## Co4ScMgB4 (space group P4/mmm), neutral Mg vacancy, 40-atom supercell
DFT-PBEsol results
density of states within about 0.4 eV of the Fermi level: 0.424 states/eV per atom

## C40 TaSi2 (space group P6_422), (11-20) facet, film thickness 7.9 Å
hybrid DFT (HSE06) results
density of states within about 0.2 eV of the Fermi level: 0.339 states/eV per atom

## Pt2VMoSe8 (space group P2), free-standing 2D crystal, 2 monolayers
DFT (r2SCAN) results
ionization potential: 5.14 eV

## TiRh4Al5 (space group P4/mmm)
DFT (r2SCAN) results
density of states within about 0.2 eV of the Fermi level: 0.317 states/eV per atom

## AlAg4 (space group I4/m), (110) facet, film thickness 9.0 Å
DFT-PBEsol results
work function: 4.17 eV

## TaW (space group Fd-3m), (110) surface, 4.5 Å film
hybrid DFT (HSE06) results
calculated band gap: 0.00 eV

## CrHf2Si2 (space group P4/mbm), (100) facet, film thickness 16.0 Å
SevenNet-0 (machine-learned potential) results
surface energy: 2.49 J/m2

## MgYGe (space group I4/mmm), (001) surface, 15.1 Å film
WC results
remark: doubtful: it includes the strain energy of another functional's geometry
surface energy: 0.98 J/m2

## PtSbSe (space group P2_13), (001) facet, film thickness 9.5 Å
MACE-MPA-0 (machine-learned potential) results
surface energy: 0.44 J/m2

## MgSnGe2O6 (space group R3), sheet, 1 layer
vdW-DF2 results
formation energy: -1.86 eV/atom

## Pt4Pd4Fe (space group C2/m)
DFT (r2SCAN) results
magnetic moment: 0.64 μB/atom

## Zn11Ca (space group I4_1/amd), Ga replacing Zn (site 3 of 3), sublattice concentration 1/22
DFT (r2SCAN) results
lattice constant a: 10.52 Å
lattice constant c: 6.751 Å
mean distance from the doped site to its 10 nearest neighbours: 2.718 Å
change in volume per atom: 0.549 %

## In4S3Se3 (space group C2)
TM results
calculated smallest direct gap: 0.319 eV

## CaAl2Te4, (100) film, about 12 Å thick (on the ordered crystal's own axes), with S for the outermost Te
DFT-PBEsol results
mean distance to the nearest neighbour: 2.585 Å
height between the outermost atoms: 10.29 Å
distance from a replaced site to the nearest atom of the rest of the film: 2.267 Å

## Ir3Ru3V2 (space group P-6m2), neutral Ir-on-vanadium antisite (site 2 of 2), 24-atom supercell
DFT (r2SCAN) results
mean outward shift of the defect site's first shell of neighbours: 0.008 Å
largest shift of a host atom: 0.080 Å

## AlGaBN3 (space group Cmc2_1), neutral N self-interstitial, 24-site supercell, all Δμ = 0 relative to the elemental phases
PET-OMat-S+D3(BJ) (machine-learned potential) results
formation energy: 2.25 eV